Computed values

formula & case & functional & remark & result \\
\hline
gas-phase reaction MoOCl4 + Si(NH2)(OSiH3)3 → MoO(NHSi(OSiH3)3)Cl3 + HCl & second reactant: a molecular model of an amino group on oxide; surface modeled: silicon oxynitride & ωB97M-V//ωB97X-D3(BJ) & not checked against measurements; the new group bends back onto the metal, which a surface may not allow & heat of reaction ΔH at 298 K -29.6 kJ/mol; Gibbs free energy of reaction at 100 °C and 1 bar -1.7 kJ/mol; Gibbs free energy of reaction at 200 °C and 1 bar 5.3 kJ/mol; Gibbs free energy of reaction at 300 °C and 1 bar 12.0 kJ/mol; Gibbs free energy of reaction at 400 °C and 1 bar 18.5 kJ/mol \\
gas-phase reaction CH3OH → CH3 + OH & - & ωB97M-V//PBE0-D3(BJ) & - & ΔH$_{rxn}$ at 298 K 383.9 kJ/mol \\